DFT results

| compound | case | method | remark | result |
|---|---|---|---|---|
| bare RuAl(110) | surface Ru atom (bonded to 6 Al and 4 Ru, and to 2 C and Co of the adsorbate; 0.2 Å above the adsorbate-free surface's top heavy atom; one of 2 alike) beside intact adsorbed CoCp2, coverage 1.00 per nm² | RPBE ΔSCF on r2SCAN+rVV10 geometries | its lab check passed, but had no case like this; partly dissociated, with a bond stretched by over 18%; may be in another magnetic state; at best metastable, as a reacted form is lower | binding energy offset of the ruthenium 3d5/2 photoemission peak from the substrate's own peak 0.34 eV |
| bare, unpassivated (100) TiN | Ru atom (bonded to 8 C) of intact adsorbed RuCpEt(CO)2, θ = 0.86 nm⁻² | r2SCAN ΔSCF on r2SCAN+rVV10 geometries | not checked against measurements; less sure for a transition metal in a compound | core-level Ru 3d5/2 binding-energy shift (relative to Ru bonded to 8 C in gaseous RuCpEt(CO)2, after adding the adsorbate-free surface's work function) -3.40 eV; initial-state part of the Ru 3d5/2 shift (relative to Ru bonded to 8 C in gaseous RuCpEt(CO)2, after adding the adsorbate-free surface's work function) -0.88 eV; final-state (screening) part of the Ru 3d5/2 shift (relative to Ru bonded to 8 C in gaseous RuCpEt(CO)2, after adding the adsorbate-free surface's work function) -2.52 eV |
| bare Mo(110) slab | Ru atom (bonded to 5 C, and to 4 Mo of the surface) of intact adsorbed (benzene)(1,3-cyclohexadiene)ruthenium, θ = 0.89 nm⁻² | PBEsol ΔSCF on r2SCAN+rVV10 geometries | not checked against measurements; partly dissociated, with a bond stretched by over 18%; less sure for a transition metal in a compound | core-level Ru 3d5/2 binding-energy shift (relative to Ru bonded to 10 C in gaseous Ru(C6H6)(chd), after adding the adsorbate-free surface's work function) -0.99 eV |
| bare Ru(0001) slab | Ru atom (bonded to 5 O, and to 2 Ru of the surface) of intact adsorbed Ru(acac)3, θ = 0.63 nm⁻² | PBEsol ΔSCF on r2SCAN+rVV10 geometries | not checked against measurements; partly dissociated, with a bond stretched by over 18%; less sure for a transition metal in a compound | core-level Ru 3d5/2 binding-energy shift (relative to Ru bonded to 10 C in gaseous RuCp2, after adding the adsorbate-free surface's work function) 0.00 eV |